With r²SCAN+rVV10, we obtain for the band of the skeletal bend at Mo bonded to Cl and three O (mixed with the skeletal bend at Ge bonded to three Ge and O; the lower in wavenumber of 2 such; one mode per cell) at the reacting site after the step O-H* + MoO2Cl2 → O-MoO2Cl* + HCl on dimerized Ge(100)-(2×1) slab with one Ge–OH and one Ge–H bond per dimer (all Ge–OH on the same side of the row) (lateral cell size 1.3 nm²) (remark: the product may have lower forms) a ν̃_harm of 307 cm^-1 and a harmonic vibrational frequency upon H-to-D isotopic substitution of 307 cm^-1.
With rev-vdW-DF2, we obtain for the band of the bend of OH bonded to Hf and Zn (the higher in wavenumber of 2 such; one mode per cell) at the reacting site after the step O-H* + ZnEt2 → O-ZnEt* + C2H6 on OH-covered monoclinic HfO$_2$($\bar{1}$11) (2.3 terminal OH nm⁻², 2.3 bridging OH nm⁻²) (lateral cell size 1.3 nm²) (remark: such values missed their lab check in r2SCAN+rVV10; the product may have lower forms) a ν̃_harm of 846 cm^-1.